With DFT-r2SCAN, we obtain for AcS [No. 225] (treated as non-magnetic) a ΔEf of -2.30 eV atom⁻¹. With DFT-r2SCAN, we obtain for RhAs2 [P21/c] a ΔEf of -0.57 eV atom⁻¹. Calculations on CaY2HfSe6 [No. 43] with r²SCAN+rVV10 yield a ΔEf of -1.98 eV atom⁻¹. Calculations on Na2LiBa4AgTe4F4 [No. 16] with r²SCAN+rVV10 yield a ΔEf of -2.46 eV atom⁻¹.